r2SCAN with semicore states predicts that an O atom (bonded to 1 In, 1 Ga and 1 Zn at 1.83 to 2.13 Å) in amorphous InGaZnO4 of low density (4.75 g/cm³) (defect-free, quenched sample 5) (remark: such values missed their lab check; a learned potential made the glass; the sign means little, as η is near 1) has a ¹⁷O quadrupolar coupling constant C_Q of 3.18 MHz.